Computed values

According to r2SCAN+U, NaBa3MoO6 in C2/c has a hole mass (at 13° from a) of 7.1 m_e, a hole mass (at 13° from the normal to the ab plane) of 9.1 m_e and a hole mass (along b) of 12 m_e.
At the r2SCAN+rVV10 level, Y3BiSe6 in P21/m shows a hole mass (at 7° from c) of 0.60 m_e, a hole mass (along b) of 1.4 m_e and a hole mass (at 7° from the normal to the bc plane) of 5.0 m_e.
According to r2SCAN+rVV10, MnTiSe3 in P21/m has a hole mass (at 14° from [101]) of 0.94 m_e, a hole mass (along b) of 1.8 m_e and a hole mass (at 8° from [10−1]) of 2.6 m_e.
At the r2SCAN+rVV10 level, ordered RbI0.8Br0.2 in Immm shows a hole mass (along b) of 2.1 m_e, a hole mass (along a) of 2.3 m_e and a hole mass (along c) of 9.2 m_e.
According to r2SCAN+rVV10, BaBeCl4 in P21/m has a hole mass (at 5° from [10−1]) of 2.7 m_e, a hole mass (at 4° from [101]) of 3.4 m_e and a hole mass (along b) of 7.2 m_e.
According to r2SCAN+rVV10, Ca3BiP in R-3c has a hole mass (in the ab plane) of 0.70 m_e and a hole mass (along c) of 0.12 m_e.
According to r2SCAN+U, NiSeO2 in P1 has a hole mass (at 5° from a) of 1.1 m_e and a hole mass (at 9° from b) of 3.5 m_e.
At the r2SCAN+rVV10 level, Sr5As2P6 in C2/m shows a hole mass (at 3° from a) of 0.45 m_e, a hole mass (along b) of 0.83 m_e and a hole mass (at 3° from the normal to the ab plane) of 2.3 m_e.
According to r2SCAN+rVV10, AgIn5Te8 in P-42m has a hole mass (in the ab plane) of 0.65 m_e and a hole mass (along c) of 4.0 m_e.
At the r2SCAN level, KLi3B4O8 in R-3 shows a hole mass (in the ab plane) of 17 m_e and a hole mass (along c) of 7.7 m_e.
At the r2SCAN level, LiCa3SbO6 in R-3c shows a hole mass (in the ab plane) of 3.5 m_e and a hole mass (along c) of 3.4 m_e.
According to r2SCAN+rVV10, (C4H10N2)(C6H6O2) in P-1 has a hole mass (at 8° from a) of 3.5 m_e and a hole mass (at 9° from the normal to the ac plane) of 14 m_e.
According to r2SCAN+U, manganese(II) metasilicate in P21/c has a hole mass (along b) of 17 m_e, a hole mass (at 3° from c) of 24 m_e and a hole mass (at 3° from the normal to the bc plane) of 34 m_e.
At the r2SCAN level, NaZnAs in P4/nmm shows a hole mass (in the ab plane) of 0.27 m_e and a hole mass (along c) of 2.0 m_e.
At the r2SCAN+U level, V2OF5 in C2 shows a hole mass (at 9° from [101]) of 8.1 m_e, a hole mass (along b) of 8.7 m_e and a hole mass (at 6° from [10−1]) of 34 m_e.
At the r2SCAN level, Tl3Zn2F7 in I4/mmm shows a hole mass (in the ab plane) of 1.4 m_e.
At the r2SCAN+rVV10 level, NaNpBr5 in C2/c shows a hole mass (at 3° from a) of 7.1 m_e, a hole mass (along b) of 8.1 m_e and a hole mass (at 3° from the normal to the ab plane) of 32 m_e.
According to r2SCAN, TlCuAlF6 in C2 has a hole mass (along b) of 20 m_e and a hole mass (at 15° from [10−1]) of 29 m_e.
According to r2SCAN+U, K2Co(HPO3)2·2H2O in C2/m has a hole mass (along b) of 1.5 m_e.
According to r2SCAN+rVV10, C4H8Cl2O2Sn in P21/c has a hole mass (along b) of 2.8 m_e, a hole mass (at 14° from the normal to the bc plane) of 6.5 m_e and a hole mass (at 14° from c) of 15 m_e.
At the r2SCAN+rVV10 level, Na2CdSnBr6 in R3 shows a hole mass (in the ab plane) of 2.2 m_e and a hole mass (along c) of 1.4 m_e.
According to r2SCAN+rVV10, Cs2P3Se6 in P21/c has a hole mass (along c) of 0.95 m_e, a hole mass (along b) of 3.3 m_e and a hole mass (normal to the bc plane) of 19 m_e.
According to r2SCAN+U, Sr2NiPoO6 in C2/m has a hole mass (normal to the bc plane) of 0.57 m_e, a hole mass (along c) of 1.2 m_e and a hole mass (along b) of 1.2 m_e.
According to r2SCAN+rVV10, silicon(IV) selenide in P-4m2 has a hole mass (in the ab plane) of 0.53 m_e.
According to r2SCAN+rVV10, SrMgBr4 in P2/m has a hole mass (at 3° from the normal to the bc plane) of 0.56 m_e, a hole mass (at 3° from c) of 3.1 m_e and a hole mass (along b) of 4.0 m_e.
At the r2SCAN+rVV10 level, C23H29O4P in P1 shows a hole mass (at 4° from a) of 7.3 m_e and a hole mass (at 9° from [01−1]) of 44 m_e.
According to r2SCAN, potassium triniobate in Pmmn has a hole mass (along a) of 3.1 m_e and a hole mass (along b) of 8.6 m_e.
At the r2SCAN+rVV10 level, CsLiTlSb in R3m shows a hole mass (in the ab plane) of 0.74 m_e and a hole mass (along c) of 0.27 m_e.
At the r2SCAN level, Cs2GdYO4 in P-3m1 shows a hole mass (in the ab plane) of 7.6 m_e and a hole mass (along c) of 6.7 m_e.
According to r2SCAN, scandium orthoaluminate in P21/m has a hole mass (at 5° from the normal to the ab plane) of 1.6 m_e, a hole mass (at 5° from a) of 4.4 m_e and a hole mass (along b) of 6.1 m_e.
At the r2SCAN+rVV10 level, RbLiCe2S4 in Cmcm shows a hole mass (along a) of 26 m_e.
According to r2SCAN+U, TiV2O6 in Cm has a hole mass (along b) of 6.7 m_e and a hole mass (at 2° from c) of 45 m_e.